Computed values

[HSE06] Cd4At7Cl [P1]: computed energy band gap = 2.6 eV
[HSE12s] ZrNb4Mn5(101) surface [P4/mmm], film thickness 11.9 Å: magnetization M = 0.6 μB/atom